First-principles data

Crystal, System, Functional, Remark, "Ru 3d5/2 core-level binding energy (CLBE, Fermi-level reference, aligned to one measured peak) [eV]", ΔEB(Ru 3d5/2) relative to the substrate line [eV], Ru 3d5/2 initial-state shift vs. the substrate line [eV], Screening component of the substrate-referenced ruthenium 3d5/2 binding-energy shift [eV]
clean Ru(0001) surface, "surface Ru atom (bonded to 9 Ru, and to F of the adsorbate; level with the adsorbate-free surface's top heavy atom) beside reacted SiMe3F (split into C2H6FSi (on Ru) and CH3 (on Ru)), at a coverage of 0.99/nm²", r2SCAN ΔSCF on r2SCAN+rVV10 geometries, "its lab check passed, but had no case like this; other products may be lower", 279.80, -0.20, -0.14, -0.06